First-principles data

We ran RPBE//rev-vdW-DF2 on the reaction SiBr2Cl2* → SiBrCl2* + Br* on Si-terminated NbSi2(10-12) (remark: not checked against measurements) and found that its reaction energy (each species adsorbed separately) is -0.88 eV.